r²SCAN-D4//ωB97X-D3(BJ) run on the gas-phase dissociative ionization e⁻ + SO2F2 → SOF2⁺ + O + 2 e⁻ (remark: not checked against measurements) finished: thermochemical threshold energy at 0 K = 16.19 eV
HSE06 run on N-site Pt substitutional in a freestanding hexagonal BN sheet (remark: such values missed their lab check) finished: transition level above valence band (+1/0) = 2.07 eV, transition level relative to the vacuum level (+1/0) = -4.50 eV, transition level above valence band (0/-1) = 5.03 eV, transition level relative to the vacuum level (0/-1) = -1.54 eV
r²SCAN ΔSCF on r²SCAN+rVV10 geometries run on Ru(0001) surface with a 1/4 ML p(2×2) oxygen adlayer in hcp hollow sites, Cl atom (bonded to Mo, and to Ru of the surface) of intact adsorbed MoOCl4, surface coverage 0.99 nm⁻² (remark: not checked against measurements; at best metastable, as a reacted form is lower) finished: core-level Cl 2p3/2 binding-energy shift (relative to Cl bonded to Mo in gaseous MoOCl4, after adding the adsorbate-free surface's work function) = -2.69 eV, initial-state part of the Cl 2p3/2 shift (relative to Cl bonded to Mo in gaseous MoOCl4, after adding the adsorbate-free surface's work function) = -0.43 eV, final-state (screening) part of the Cl 2p3/2 shift (relative to Cl bonded to Mo in gaseous MoOCl4, after adding the adsorbate-free surface's work function) = -2.26 eV
r²SCAN+rVV10 run on freestanding (111)-oriented monoclinic Hf0.5Zr0.5O2 (P21/c) thin film with a thickness of 5 cation layers, Hf planes alternating with Zr planes, each surface with 4 excess O bound as peroxo species per 49 Å² cell (remark: not checked against measurements; rough) finished: energy of a triplet state above the singlet = 3.4 eV
DD-r²SCAN run on gallium mononitride, (F_{i} + V_{Ga}) complex, most stable configuration of each charge state (remark: not checked against measurements) finished: relaxation volume (charge -1, Fermi level at the valence band top) = 7.3 Å³, relaxation volume (charge -1, Fermi level at the conduction band bottom) = 1.3 Å³, slope of the formation energy with tensile biaxial strain in the (001) plane (charge -1, Fermi level at the valence band top) = -113 meV/%, slope of the formation energy with tensile strain under uniaxial stress along [100] (charge -1, Fermi level at the valence band top, minimum over orientations) = -66 meV/%, slope of the formation energy with tensile strain under uniaxial stress along [100] (charge -1, Fermi level at the valence band top, maximum over orientations) = -16 meV/%
HSE06 run on β-trisilicon tetranitride, Si_{N}, charge 0, spin 1/2, on the N site with 3 Si at a mean 1.73 Å, about C3h symmetry, nucleus: Si with 3 Si at 2.12 Å, part of the defect and with the most spin (remark: this charge is never the stable one) finished: net spin on the atom (in its Voronoi cell) = 0.564 electrons, net s spin on the atom (in its PAW sphere) = 0.013 electrons, net p spin on the atom (in its PAW sphere) = 0.245 electrons, net d spin on the atom (in its PAW sphere) = -0.003 electrons
rev-vdW-DF2//r²SCAN+rVV10 run on InF3 (01-12), ligand transfer F* + HCl → Cl* + HF, which hands Cl to a top In atom (originally bonded to 6 F), A = 1.17 nm² per surface cell (remark: r2SCAN+rVV10 missed its lab check on barriers) finished: activation barrier (from the adsorbed state) = 0.05 eV, transition-state energy (relative to the separated reactants) = -0.25 eV, reverse barrier (from the adsorbed products) = 0.71 eV, overall barrier (largest rise from any state to a later one, desorption included) = 0.62 eV
r²SCAN+rVV10 run on pseudomorphic Co film on Ru(0001), 2 ML finished: work function = 4.46 eV, shortest distance from the first layer to substrate Ru = 2.59 Å, Bader charge per atom of the first layer = 0.10 e, magnitude of the top layer's Hirshfeld spin moment per atom = 1.96 μB, top layer's d-band centre relative to the Fermi level = -1.75 eV
HISS run on As dangling bond (backed by two Ga and one As) near the interface of Al2O3 on As-terminated GaAs(001), 1.2 Å into the GaAs from interface 1, the upper As-terminated (001) face of GaAs against Al2O3, total charge +1, reaction: As-H + H in a bond of the channel → bare As + H2 (remark: one path at one site in one model; the bonds that change differ from those named; an end point may not be fully relaxed; not checked against measurements) finished: reaction energy (final less initial state) = 1.70 eV
HSE06 on r²SCAN geometries run on amorphous indium gallium oxide with an atomic In:Ga ratio of 1:1, In atom (bonded to 7 O; to 6 O without the defect; 3.56 Å from the defect) at an O vacancy holding one H (charge -1; as H on metal; the missing O was bonded to 3 In and 1 Ga; nearest metals Ga at 1.7 Å, In at 1.8 Å, In at 2.5 Å, Ga at 3.6 Å and Ga at 3.7 Å) (remark: such values missed their lab check, which had only other elements; a learned potential made the glass; metals trap two of the electrons, and in HSE06 such forms are almost never as stable as charge +1) finished: quadrupole coupling C_Q of ¹¹⁵In = 231 MHz
r²SCAN run on monoclinic HfO2 (P21/c), Al on Hf's site next to Si on Hf's site, charge -1, C1 symmetry, local vibrational mode: the 2nd highest of 3 finished: share of the mode's kinetic energy (on the defect's Si) = 0.33, share of the mode's kinetic energy (on an O 1.66 Å from the defect's Si, the higher in share of 2 such) = 0.18, share of the mode's kinetic energy (on an O 1.67 Å from the defect's Si) = 0.16, share of the mode's kinetic energy (on an O 1.65 Å from the defect's Si) = 0.14, share of the mode's kinetic energy (on an O 1.66 Å from the defect's Si, the lower in share of 2 such) = 0.10
detailed balance with unit sticking on rev-vdW-DF2 run on TiCl3 on the Si/Ti-terminated C54 TiSi2(131) surface (a < b < c setting) (remark: this method missed its lab check on binding energies) finished: log10 of the desorption rate constant in s⁻¹ (200 °C) = -28.2, log10 of the desorption rate constant in s⁻¹ (300 °C) = -20.2, log10 of the desorption rate constant in s⁻¹ (400 °C) = -14.6
r²SCAN run on Σ49 (853)[-111] symmetric tilt grain boundary in bcc Ta (remark: this method missed its lab check) finished: grain boundary energy = 1.102 J/m², excess volume per area = 0.06 Å
LAK on r²SCAN geometries run on a-In–Ga–Zn–O with cation ratio In:Ga:Zn = 4:1:1, O atom (bonded to 2 In, 1 Ga and 1 Zn; 2.78 Å from the defect) at an O vacancy holding two H (charge 0; as two H on metals; the missing O was bonded to 3 In and 1 Ga; nearest metals In at 2.2 Å, In at 2.2 Å, In at 2.2 Å, Ga at 2.3 Å and In at 3.1 Å) (remark: such values missed their lab check; a learned potential made the glass) finished: quadrupole coupling C_Q of ¹⁷O = -2.85 MHz
PBEsol run on Sc-doped polar orthorhombic ZrO2 (Pca2₁) with Sc on 6.25% of cation sites and charge-compensating vacancies on 1.56% of O sites, (001) film, -3% biaxial strain, Zr30Sc2O63 SQS cell, homogeneous polarization switching via the tetragonal phase (remark: not checked against measurements) finished: switching barrier = 29.4 meV per formula unit, energy of the reversed state relative to the start, with the dopants left in place = 5.1 meV per formula unit, spontaneous polarization (half the charge switched along c) = 59.2 μC/cm²
r²SCAN ΔSCF run on a-InGaZnO4 model prepared by cooling at 3 K/ps, Ga atom (with a share of the trapped electrons; neighbours O at 1.84, 1.87 and 1.89 Å; nearest metal In at 2.82 Å; 1.68 Å from the defect) at an O vacancy (charge 0; the missing O was bonded to 1 In and 2 Ga; nearest metals Ga at 1.7 Å, In at 1.9 Å, Ga at 2.4 Å, In at 3.3 Å and Ga at 3.4 Å) (remark: not checked against measurements; a learned potential made the glass) finished: core-level Ga 2p binding-energy shift (relative to its element's mean in the defect-free film) = -0.41 eV